Calculated properties

Compound & Case & Method & Remark & ¹⁷O QCC (C_Q) [MHz] \\
\hline
amorphous InGaZnO4 of low density (5.53 g/cm³) & O atom (bonded to 1 Ga and 2 Zn; to 1 Ga and 3 Zn without the defect; 1.60 Å from the defect) at interstitial H (charge -1; as a hydroxyl; nearest metals Ga at 2.2 Å, Zn at 2.4 Å, In at 2.7 Å, Ga at 2.8 Å and Zn at 2.9 Å) & HSE06 on r2SCAN geometries & such values missed their lab check; a learned potential made the glass; metals trap two of the electrons, and in HSE06 such forms are almost never as stable as charge +1; includes a lasting rearrangement of the glass & -2.95 \\